Calculated properties

crystal  space group  system  theory  remark  result
hydrogen transfer to the surface (CH₄* → CH₃* + H*) on Si-terminated NbSi₂(101̄2) with an initial Si adatom density of 15.6 nm⁻²  -  periodic surface cell of 1.53 square nanometres  r2SCAN+rVV10//rev-vdW-DF2  the same calculation in rev-vdW-DF2 missed its lab check on clean surfaces' barriers; an adsorbed state may be short-lived; the layer has a lower arrangement that the search missed; the layer is metastable  forward barrier E_a,fwd, referenced to the adsorbed reactant 1.94 eV
(NH₂ + H)/Si(100)-(2×1) (one pair per dimer, all NH₂ on one side of the row)  -  C atom (in C4F6; bonded to 2 F and C, and to N of the surface; one of 2 alike) of reacted hexafluorobutadiene (turned into C4H4F6N2 (with H4N2 from the slab, on Si)), surface coverage 0.85 nm⁻²  r2SCAN ΔSCF on r2SCAN+rVV10 geometries  its lab check passed, but had no case like this; other products may be lower  C 1s core-level binding energy (CLBE, from the surface's pre-adsorption vacuum level, aligned to one measured peak) 294.52 eV
amorphous In-Ga-Zn oxide (In:Ga:Zn = 1:2:1)  -  O atom (bonded to 2 Ga and 1 Zn; 3.44 Å from the defect) at an O vacancy holding one H (charge -1; as H on metal; the missing O was bonded to 2 In and 1 Ga; nearest metals Zn at 1.6 Å, Ga at 1.7 Å, In at 2.3 Å, In at 2.5 Å and In at 3.7 Å)  DFT-r2SCAN  such values missed their lab check; a learned potential made the glass; metals trap two of the electrons, and in HSE06 such forms are almost never as stable as charge +1  oxygen-17 quadrupolar coupling C_Q 4.45 MHz; electric-field-gradient (EFG) asymmetry η 0.65
CH₂CHCCH adsorbate on Ni₂Al₃(101̄1), Al-terminated  -  -  optB88-vdW//rev-vdW-DF2  the same calculation in rev-vdW-DF2 missed its lab check  adsorption energy (negative values indicate binding) -3.65 eV; formation energy with CH₄(g) and H₂(g) as reference states 3.15 eV
monoclinic Ga₂O₃  -  S-for-O substitution complexed with an O-site vacancy, +1 charge state, spin-1/2, at O sites with 3 and 3 Ga neighbors at average distances of 1.91 and 1.91 Å respectively, near-C1 symmetry  DD-PBE0 on HSE06 geometries  this charge is never the stable one  summed spin population Σρ(Ga) 0.61 electrons; summed spin population Σρ(O) 0.32 electrons; summed spin population Σρ(S) 0.07 electrons
0.5 ML O/W(110) in the (2×1) phase with O in threefold hollows  -  reaction WF6 → WF5* + F* (dissociative adsorption), 1.13 nm² simulation cell  RPBE//r2SCAN+rVV10  not checked against measurements  adsorption energy before reaction (negative if bound) 0.64 eV; energy of reaction from isolated reactants to product, at the best site identified 0.94 eV
fourth transition state in the aqueous cleavage of the Ti-O bond of Ti(OH)3-OTi(OH)3 (a cluster model of TiO2) by HO2⁻ (keeping its O-O bond)  -  3 further explicit waters, etchant at 1 mol/L, a path on which the metal first binds the new group; at this point: Ti-O breaks  B3LYP-D4/C-PCM  -  titanium–oxygen separation along the bond to the leaving group 2.769 angstrom; magnitude of the imaginary frequency ν‡ 76 cm-1
bare (110) surface of RuAl  -  ordered monolayer of the alkyne C8H6 (R-C≡CH → RCC* + ½ H2, R = phenyl), 3.99 molecules/nm², 2 per cell  rev-vdW-DF2  not checked against measurements; r2SCAN+rVV10's magnetism here may be an artefact  ΔE_rxn per molecule (vs uncoated surface + gas, negative if favourable) -2.58 eV; SAM formation energy per area vs the unfunctionalized surface and gas-phase precursor (favorable when negative) -10.3 eV/nm²; work function of the bare surface 4.94 eV
monoclinic ZrO₂  -  C-for-O substitution complexed with a Mg-for-Zr substitution, charge +1, spin 1/2, on the O site with 3 Zr at a mean 2.09 Å, about C1 symmetry, nucleus: O with 1 C at 1.36 Å and 2 Zr at 2.11 to 2.43 Å, 1.36 Å from the atom with the most spin  DFT-HSE06  this charge is never the stable one  l = 1 component of the spin population in the atom's PAW sphere 0.074 electrons
the gas-phase protolysis RuOF3I + HI → RuOF2I2 + HF  -  -  CCSD(T)//ωB97X-D3(BJ)  the same calculation in ωB97M-V missed its lab check on transition metals' reaction enthalpies  enthalpy of reaction at 298 K -94.8 kJ mol⁻¹
gas-phase addition of NH₃ to W((CH₃)₃CN)2(N(CH₃)₂)2 giving W((CH₃)₃CNH)((CH₃)₃CN)(N(CH₃)₂)2(NH₂)  -  -  PBE0-D3(BJ)//ωB97X-D3(BJ)  not checked against measurements  enthalpic barrier at 298 K from infinitely separated reactants along the singlet reaction path 77.4 kJ mol⁻¹
(100) surface of molybdenum, initially bare, with 5.1 chlorine atoms added per square nanometer  -  recoil ejection of Cl from the surface, Cl recoil perpendicular to and away from the surface, outermost site, 2 Cl–Mo surface bonds, cell area 0.79 nm², 0 K  PBEsol on r2SCAN geometries  the same calculation in r2SCAN missed its lab check on differences between elements' cohesive energies  vertical dissociation energy for removing a neutral chlorine atom at fixed geometry 4.83 eV
Si-H cleavage reaction between the NH₂O⁻ anion and the native oxide layer on Si in aqueous media (cluster model: Si(OSiH₃)(SiH₃)₂-H)  -  3 additional explicit water molecules, 1 M etchant, associative mechanism  ωB97M-V/C-PCM//B3LYP-D4  this method missed its lab check  free energy of activation ΔG_act (25 °C, max. rise from reactants or any prior minimum) 76.9 kJ mol⁻¹; log10 of the pseudo-first-order Eyring rate constant per bond in s⁻¹ at 25 °C and 1 mol/L etchant -0.7
the reaction NiCp2* → Ni(Cp)* + (Cp)* on Ni/Si-terminated NiSi(111) precovered with 1.3 (Cp) per nm²  -  1.54 nm² cell  rev-vdW-DF2  this method missed its lab check on clean surfaces' barriers; the saddle is mainly another motion than the bond's breaking  forward barrier E_a,fwd, referenced to the adsorbed reactant 1.11 eV
a-InGaZnO (In:Ga:Zn = 4:1:1)  -  O atom (neighbours Ga at 1.83 Å (which has 4 O), Zn at 1.95 Å (4 O), In at 2.08 Å (6 O); 1.52 Å from the defect) at an O vacancy (charge +2; the missing O was bonded to 2 In and 1 Ga; nearest metals Ga at 2.2 Å, In at 2.3 Å, In at 2.4 Å, Zn at 3.0 Å and In at 3.0 Å), spectrum broadened by 1 eV, photon energies calibrated using the experimental ZnO peak  LAK with a full core hole on r2SCAN geometries  not checked against measurements; a learned potential made the glass; includes a lasting rearrangement of the glass  X-ray absorption cross-section σ at O K-edge peak 1 of 4 1.07 Mb; cross section at the 2nd of 4 maxima in the O K-edge NEXAFS 0.98 Mb; O K-edge XANES peak cross-section (peak 3 of 4) 0.44 Mb; σ_abs at the 4th of 4 O K-edge maxima 0.49 Mb
a-InZnO (In:Zn = 1:2)  -  In atom (bonded to 4 O and 1 H; to 5 O without the defect; 2.11 Å from the defect) at interstitial H (charge -1; as H on metal; nearest metals Zn at 1.8 Å, In at 2.0 Å, In at 2.1 Å, Zn at 2.9 Å and Zn at 2.9 Å)  LAK on r2SCAN geometries  such values missed their lab check, which had only other elements; a learned potential made the glass; usually not the lowest form at this charge; includes a lasting rearrangement of the glass  ¹¹⁵In NMR quadrupolar coupling parameter C_Q -259 MHz
a shorted capacitor of polar (Pca21) Hf0.5Zr0.5O2 (001) between W(110) electrodes  -  8 cation planes thick, ordered alloy, bcc W strained to fit the film, abrupt single-domain model, polarization counted from cubic fluorite, with Nb in place of all the outermost cations and 1/2 O added for each outermost cation at its top interface, at the top electrode  LDA on r2SCAN+rVV10 geometries  the same calculation in r2SCAN+rVV10 missed its lab check; includes any change in the interface's bonding  n-type Schottky barrier for P away from the electrode relative to P toward it 0.09 eV
HfO₂:Er (Pca2₁, 6.25% cation-site substitution, 1.56% of O sites vacant for charge balance)  -  0% biaxially strained (111) film, disorder represented by a single Hf₃₀Er₂O₆₃ SQS, concerted polarization flip, polar and spacer layers exchanging roles  DFT-PBEsol  not checked against measurements  polarisation switching barrier 61.3 meV per formula unit; energy difference between the reversed and initial states at fixed dopant positions 15.5 meV per formula unit; c-axis spontaneous polarization, half the polarization change on switching 49.5 μC/cm2
α-cristobalite SiO₂(101) slab bearing 4.9 single silanols (≡Si-OH) per square nanometer of surface  -  band of the antisymmetric Si-O stretch of O bonded to two Si (one mode per cell) at the reacting site before the step O-SiMe3* + BCl3 → O-BCl2* + SiMe3Cl (earlier: SiMe3(NMe2) binds at O-H and loses NMe2 as HNMe2), slab model with a cell area of 1.6 nm²  DFT-PBEsol  not checked against measurements; rough, from few k-points  integrated IR absorption intensity per cell, summed over both in-plane polarisations 17 km/mol
O diffusion along the coincidence interface of Rh(111) with O-terminated α-quartz SiO2(0001)  -  13:4 supercell match, relative rotation 13.9°, with the strain (-1.5% and -1.5%) applied to SiO₂  DFT-r2SCAN  this method missed its lab check; an idealized interface; some host atoms leave their sites in the lowest form  E(O_i) − E(most stable O state there) 0.00 eV
2H-MoSe2  P63/mmc  Pd on Mo's site  r2SCAN+rVV10 with HSE06 band edges  -  most positive thermodynamically stable charge state 1 e
4H-SiC  -  N-for-C substitution complexed with a N-for-C substitution, lowest-energy configuration for each charge state  DFT-r2SCAN  the pair may not be bound; not checked against measurements  trace of the relaxation volume tensor for q = +1, E_F at the VBM -4.3 Å³; relaxation volume ΔV_rel of the +1 charge state, Fermi energy at the conduction band edge -3.9 Å³; strain derivative of the defect formation energy, dE_f/dε, for biaxial tension in the (001) plane, q = +1, E_F at the VBM 39 meV/%; dE_f/dε for uniaxial stress ∥ [100] (ε > 0 in tension, q = +1, E_F = E_VBM, min. over orientations) -5 meV/%; strain coefficient of the formation energy (tension positive) for uniaxial loading along [100] with free lateral relaxation, most positive over orientations, charge +1, Fermi level at E_V 56 meV/%
bare (110) surface of RuO₂  -  ordered monolayer of the carboxylic acid C7H6O2 (R-COOH → RCOO* + H*, R = phenyl, H* on a surface anion), 3.4 molecules/nm², 2 per cell  rev-vdW-DF2  this kind of calculation missed its lab check; r2SCAN+rVV10's magnetism here may be an artefact; such tilts were far too large; without spin, though the layer may be magnetic  mean tilt angle θ of the tails relative to the surface normal 23 deg
amorphous phase of Sc₂O₃  -  one Kr atom, guest in the most stable position of one cell, its centre 1.01 Å from the nearest atom of the empty glass, nearest guest–host pair Kr–Sc at 2.71 Å  r2SCAN+rVV10  not checked against measurements; a learned potential made the glass; bonds of the glass change  ΔE_sol (free gas → dissolved state, negative if exothermic) 2.96 eV; zero-point correction to the dissolution energy 0.03 eV
h-BN  P63/mmc  Be on B's site next to N on B's site, at the measured lattice, charge 0, Cs symmetry, atom: the defect's N, with 3 N as neighbours  DFT-HSE06  -  highest local vibrational mode (LVM) frequency with only this atom allowed to move 1140 cm-1
Cl on O's site in amorphous In-Zn oxide (In:Zn = 5:1)  -  at an O site originally bonded to In at 2.04 Å, In at 2.07 Å, In at 2.11 Å  DFT-r2SCAN  a learned potential made the glass; not checked against measurements; one site in one model; one of its charges may have a lower form; it settled at another place or with other bonds; in a larger cell the conduction band may take its electrons  trap depth E_c − E_t (-/+) -2.31 eV
aqueous oxidation of the Si-Si bond of SiH(OSiH3)(SiH3)-SiH3 (a cluster model of silicon's native oxide) by H2SO5  -  3 additional explicit water molecules, 1 M preassociated etchant, stepwise oxidation  LC-ωPBE-D3(BJ)/SMD//B3LYP-D4  this method missed its lab check  Gibbs free energy of the reactant complex relative to the separated reactants at 25 °C 26.6 kJ mol⁻¹; G(TS1) − G(separated reactants) for Si–O bond formation with H transfer at 25 °C 103.9 kJ mol⁻¹; free energy of the adduct intermediate relative to the isolated reactants at 25 °C 90.1 kJ mol⁻¹; G_rel of TS2 (Si–O formation + Si–Si scission + O–O scission + H transfer, 25 °C, zero at isolated reactants) 121.6 kJ mol⁻¹; Gibbs energy ΔG of the post-reactive complex relative to the reactants at infinite separation (25 °C) -501.2 kJ mol⁻¹
P21/c Hf₀.₂₅Zr₀.₇₅O₂ with 3.12% of the cations replaced by Si  -  zero pressure, one Zr₂₄Hf₇SiO₆₄ SQS  r2SCAN+rVV10  -  effective coordination number (ECN) of Si 4.0; mean bond length around Si 1.671 angstrom; effective coordination number (ECN) of Zr 6.6; mean bond length around Zr 2.136 angstrom; effective coordination number (ECN) of Hf 6.6; mean bond length around Hf 2.125 angstrom
a-GaZnO (Ga:Zn = 2:1)  -  O atom (neighbours Ga at 1.90 Å (which has 4 O), Ga at 1.90 Å (4 O), Ga at 2.01 Å (5 O), Zn at 2.22 Å (5 O); 2.72 Å from the defect) at an O vacancy (charge +2; the missing O was bonded to 2 Ga and 1 Zn; nearest metals Zn at 2.4 Å, Ga at 2.5 Å, Ga at 2.8 Å, Ga at 2.9 Å and Zn at 3.3 Å)  DFT-r2SCAN  not checked against measurements; a learned potential made the glass; without the cell's charged background, about 0.2 eV higher per unit of positive charge; with the core hole its sign may differ  ΔE_B(O 1s, initial state) with respect to the pristine-film O average 0.66 eV; O 1s BE shift (initial state only, same atom, defective minus pristine) 0.42 eV
MgO  Fm3̄m, cubic  Ga-for-Mg substitution complexed with a N-for-O substitution, charge 0, atom: N with 1 Ga at 1.92 Å and 5 Mg at 2.09 to 2.13 Å, part of the defect  r2SCAN ΔSCF  such values missed their lab check  N 1s core-level shift with respect to N_O in the -1 charge state 1.38 eV; initial-state contribution to the N 1s core-level shift relative to substitutional N on the O site in charge state -1 1.52 eV; core-hole screening contribution to the N 1s binding-energy shift with respect to substitutional N_O with charge -1 -0.14 eV
Pt_i in amorphous Ta₃₉Al₁₄N₄₇  -  largest-void insertion with ionic relaxation, mean of the per-site values  RPBE on r2SCAN geometries  the same calculation in r2SCAN missed its lab check; a learned potential made the glass; other atoms move most in some hops; single hops understate the barrier to diffusion  min E_m (single hop) 2.10 eV
adsorbate-free Co (0001) facet  -  Cl atom (in Cl2Ti; bonded to Ti, and to Co of the surface; one of 2 alike) of the adsorbed product of the step TiCl3* → TiCl2* + Cl* (earlier: TiCl4 dissociates at its bond to Cl), surface coverage 1.19 nm⁻²  PBEsol ΔSCF on r2SCAN+rVV10 geometries  not checked against measurements; the product may have lower forms  Cl 2p3/2 BE shift (after adding the work function of the surface without adsorbates, reference: Cl attached to Ti in TiCl₄ vapor) -2.39 eV